Computed values

decomposition of CoCl2* to CoCl* + Cl* over Co/Si-terminated CoSi(100) in the presence of preadsorbed atomic iodine (5.1 atoms/nm²), lateral cell area: 1.17 nm² by r2SCAN+rVV10//rev-vdW-DF2 (remark: the same calculation in rev-vdW-DF2 missed its lab check on clean surfaces' barriers; the layer rearranges into a higher form than its reference, and a lower one may exist; the search may have missed a lower arrangement of the layer; the slab's lower magnetic state isn't used) → E_TS relative to the gas-phase reactant -0.75 eV, ΔE_TS relative to the clean surface (gas-phase reference for both) 1.93 eV
zincite (zinc(II) oxide), vacancy–nitrogen complex (VO–NO), Cs geometry, charge q = +2 by r²SCAN → average N–Zn bond length over 2 bonds to the defect N 1.898 angstrom, total spin magnetic moment 1 Bohr magnetons
(101)-oriented alpha-cristobalite SiO2 with a silanol number of 4.9 OH/nm2 (all single silanols), reaction O-SiH3* + HCOOH → O-SiH2(O2CH)* + H2 (co-reactant's ligand exchange; following O-H* + SiH3(NiPr2) → O-SiH3* + HNiPr2; the grafted Si is bonded to one O of the surface), lateral cell size 1.63 nm² by HSE06-D3(BJ)//r2SCAN+rVV10 → theoretical initial band gap E_g of the thin slab with its surface states 7.51 eV, E_HOMO (slab, vs. vacuum, before reaction) -8.85 eV, vacuum-referenced LUMO level of the slab prior to the reaction -1.34 eV, theoretical band gap of the thin slab at the transition state (surface states included) 5.96 eV, theoretical thin-slab band gap including surface states after the reaction and removal of any gaseous product 7.10 eV, position of the slab's highest filled level on the vacuum scale following the reaction and release of any volatile product -8.38 eV
interstitial O near the interface of amorphous HfO2 on amorphous InGa3Zn2O8, 0.1 Å into the amorphous HfO2 from interface 2, bonded to 1 Hf + 2 O at charge +2, bonded to 2 Hf + 1 In at charge -2 by HSE06 (remark: one site in one model; the glass itself may hold the carrier; this method missed its lab check; includes rebonding) → ΔQ = (Σ m_i ΔR_i²)^½ between charge states +2 and +1 18.0 amu^½ Å
splitting of surface-bound SiF3N(CH3)2 into surface-bound SiF2N(CH3)2 and one fluorine adatom on the nickel/silicon-terminated (010) face of NiSi (b the shortest axis, c the longest) by rev-vdW-DF2 → Si–F distance in the transition state, breaking bond 1.75 angstrom, ν_imag of the transition state (magnitude, slab frozen) 62 cm^-1, total net Bader charge of the adsorbed species in the TS geometry -0.70 e, ZPE(TS) − ZPE(reactant state) -0.02 eV
hydroxylated m-HfO2(001) with 7.6 bridging OH/nm², band of the O-H stretch of hydrogen-bonded OH bonded to two Hf (3 modes per cell) at the reacting site before the step O-H* + MoO2Cl2 → O-MoO2Cl* + HCl, A_cell = 1.1 nm² by rev-vdW-DF2 (remark: such values missed their lab check in r2SCAN+rVV10) → harmonic vibrational frequency (intensity-weighted average) 3246 cm^-1
bulk solid HgI2, layered, space group P42/nmc, Z = 8 per primitive cell by rev-vdW-DF2 → mass per unit volume 6.214 g/cm³, lattice constant a 8.803 Å, lattice constant c 12.535 Å, lowest Γ-point optical phonon wavenumber 12 cm^-1
amorphous Ga-Zn oxide (Ga:Zn = 2:1), O atom (bonded to 1 Ga and 2 Zn; 2.82 Å from the defect) (the higher in coupling of 2 such) at an O vacancy holding two H (charge 0; as two H on metals; the missing O was bonded to 2 Ga and 1 Zn; nearest metals Ga at 2.0 Å, Zn at 2.0 Å, Ga at 2.3 Å, Ga at 3.2 Å and Ga at 3.2 Å) by HSE06 on r2SCAN geometries (remark: such values missed their lab check; a learned potential made the glass) → ¹⁷O quadrupolar coupling constant C_Q 5.53 MHz
polar orthorhombic (Pca21) HfO2 with Si on 6.25% of the cation sites and Ti on 6.25% of the cation sites, stress-free, one quasi-random Hf28Si2Ti2O64 cell by r2SCAN+rVV10 (remark: the polar phase is strongly distorted) → average Born effective charge of Si 4.28 e, average Born effective charge of Hf 5.21 e, average Born effective charge of Ti 5.33 e, average Born effective charge of O -2.58 e
the gas-phase oxidative addition PtCl2(CO) + H2S → PtH(SH)Cl2(CO) by transition-state theory with Eckart tunneling on CCSD(T)//ωB97X-D3(BJ) (remark: the same calculation in ωB97M-V missed its lab check on rates; overstated, as the saddle lies below the reactants; may be far slower at low pressure; the pair may be trapped as a complex; its basis overbinds saddles with such heavy atoms, so the barrier is probably too low) → log10 of the high-pressure-limit rate constant (cm³ molecule⁻¹ s⁻¹) at 100 °C -10.4, log10 of the high-pressure-limit rate constant (cm³ molecule⁻¹ s⁻¹) at 200 °C -11.0, log10 of the high-pressure-limit rate constant (cm³ molecule⁻¹ s⁻¹) at 300 °C -11.4, log10 of the high-pressure-limit rate constant (cm³ molecule⁻¹ s⁻¹) at 400 °C -11.6
tetragonal rutile stannic oxide, tin-site calcium (CaSn), total magnetic moment 2 μB for q = 0 and 1 μB for q = -1 by HSE06 (remark: the carrier changes its orbital on the way; from an extrapolated curve; such barriers missed their lab check, and real ones can be far lower) → height of the crossing point above the initial-state minimum in the configuration coordinate diagram, electron capture at q = 0 0.09 eV, Marcus activation energy for electron capture by the defect in charge state 0 0.16 eV, classical hole-capture energy barrier from the crossing of the configuration-coordinate curves, initial charge -1 0.01 eV, non-radiative hole-capture barrier by Marcus theory, starting from charge state -1 0.01 eV
gas-phase ion-pair formation e⁻ + Ta(vinyl)Cl4 → TaCl4⁻ + C2H3⁺ + e⁻ by CCSD(T)//ωB97X-D3(BJ) (remark: not checked against measurements; a ground state's spin is unsure) → 0 K thermochemical limit for the reaction 9.54 eV
zinc blende ZnO with Ce on 4.17% of the cation sites and compensating vacancies on 4.17% of the cation sites, stress-free, one quasi-random Zn44Ce2O48 cell by r2SCAN+rVV10 (remark: the same calculation in HSE06 missed its lab check) → theoretical E_gap (counting any defect levels) 1.25 eV
amorphous In-Ga-Zn oxide (In:Ga:Zn = 1:3:6), O atom (bonded to 2 In and 1 Zn at 1.91 to 2.08 Å), defect-free, quenched sample 8 by r2SCAN with semicore states (remark: such values missed their lab check; a learned potential made the glass) → ¹⁷O quadrupolar coupling constant C_Q 4.60 MHz
non-polar orthorhombic (Pbcn) HfO2 with Al on 12.5% of the cation sites and compensating vacancies on 3.12% of the O sites, clamped to the polar phase's (001) plane at -2% biaxial strain, in its own lowest orientation, one quasi-random Hf28Al4O62 cell by PBEsol (remark: not checked against measurements; a more distorted form of the stress-free polar phase is lower) → energy referenced to the polar Pca21 film -20.0 meV per formula unit
amorphous Hf2Si2O5N2, reaction Hf-O + H2 → Hf-H + H-O of one molecule with one Hf-O bond, at one 2.21 Å bond picked for a low transition state, with the attacked Hf bonded to 6 O, and the leaving O to 3 Hf at angles of 99° and 137° to the bond by r2SCAN on r2SCAN+rVV10 geometries (remark: not checked against measurements; a learned potential made the glass; the search is unsure in glasses with a metal) → energy of the unreacted molecule adjacent to the bond vs. the isolated molecule and guest-free glass -0.11 eV
a bilayer of BiTeI (I-Bi-Te from the bottom) on BiTeI (Te-Bi-I from the bottom) in AbC BcA stacking, sites lettered from the bottom, anions in capitals by rev-vdW-DF2 (remark: not checked against measurements; sensitive to the choice of valence shells) → interlayer sliding energy measured from the AbC AbC registry 3.79 meV per unit cell, vertical distance between the nearest atomic planes of adjacent layers 3.307 angstrom
MgO in Fm-3m, Sn on Mg's site, charge +1, spin 1/2, about Oh symmetry, nucleus: O with 5 Mg at 2.07 to 2.16 Å and 1 Sn at 2.18 Å, 2.18 Å from the atom with the most spin, mean of 6 alike by r2SCAN on HSE06 geometries (remark: this charge is never the stable one; in a test radical the isotropic part was over 25% off the all-electron value) → isotropic ¹⁷O hyperfine constant A_iso -120 MHz, uniaxial hyperfine constant b of the oxygen-17 nucleus (A∥ = a + 2b) -13.9 MHz
cubic BAs in F-43m, Si on As's site next to interstitial H, charge 0, Cs symmetry, local vibrational mode: the highest of 9, mainly a stretch of B-H by r²SCAN (remark: rough, as the stretch pulls hard on its neighbours) → harmonic frequency shift on replacing the defect's hydrogen with deuterium -726.1 cm^-1, ratio of harmonic wavenumbers before and after replacing the H atom in the defect with deuterium 1.387, isotopic shift of the harmonic frequency on replacing ¹¹B with ¹⁰B at one site 1.22 Å from the H atom of the defect 4.4 cm^-1
TaCl5* → TaCl4* + Cl* on H-precovered, Si-terminated TaSi2(10-12) (13.8 H/nm²), lateral cell area: 1.53 nm² by r2SCAN+rVV10//rev-vdW-DF2 (remark: the same calculation in rev-vdW-DF2 missed its lab check on clean surfaces' barriers; the surface itself rearranges; any barrier to entering the layer is left out) → E_TS relative to the gas-phase reactant 0.00 eV
gaseous Cu(MeCp)2, name: bis(methylcyclopentadienyl)copper by ωB97M-V//ωB97X-D3(BJ) (remark: spin-contaminated) → C 2p component of the MO emptied upon vertical ionization 77 %, Cu 3d component of the MO emptied upon vertical ionization 20 %, r.m.s. radius of the orbital that loses an electron on vertical ionisation 2.2 angstrom
short-circuited Ru(0001)/Pca2_1-ZrO2(111)/Ru(0001) heterostructure, 6 cation planes thick, hcp Ru strained to fit the film, abrupt single-domain model, polarization counted from cubic fluorite, with 1/2 N added for each outermost cation at its top interface, polarized away from the top interface, at the interface that the polarization points toward by r2SCAN+rVV10 (remark: not checked against measurements) → areal density of contacts between oxygen in the film and ruthenium in the electrode 6.6 per nm², shortest distance from a film oxygen atom to an electrode ruthenium atom 2.03 angstrom, average O(film)–Ru(electrode) contact distance 2.08 angstrom, areal density of contacts between zirconium in the film and ruthenium in the electrode 30.6 per nm², shortest distance from a film zirconium atom to an electrode ruthenium atom 2.97 angstrom, average Zr(film)–Ru(electrode) contact distance 3.37 angstrom
near-interface oxygen interstitial in SiO2/4H-SiC(1-100), 1.8 Å into 4H-SiC from interface 2, configuration with 1 C + 1 Si neighbours in the +2 state and 3 Si neighbours in the -2 state by HSE06 (remark: one site in one model; shallow levels aren't counted; includes a wider rearrangement of the stack; the defect moves or rebonds away from this site) → most stable charge state from the VBM to the CBM of 4H-SiC 0.00 e
gas-phase oxidative addition Ru(chd)(CO)2 + HBr → RuH(chd)Br(CO)2, chd: 1,3-cyclohexadiene by ωB97X-D3(BJ) (remark: the path may end in a higher isomer of the product) → Br–H distance in the product (broken bond) 4.06 angstrom, Br–H Mayer bond order in the product (broken bond) 0.02, newly formed Ru–Br bond distance in the product 2.58 angstrom, Mayer bond order (MBO) of the newly formed Ru–Br bond in the product 0.80, newly formed Ru–H bond distance in the product 1.58 angstrom, Mayer bond order (MBO) of the newly formed Ru–H bond in the product 0.79